crystal & case & method & remark & energy of substitution [eV] \\
\hline
fluorite CaF₂ & oxygen replacing fluorine (OF), 1 in every 16 substituted & r²SCAN & doubtful: the cells may differ in a second way, such as a distortion that only some of them made, so their differences needn't come from the stated change & 4.89 \\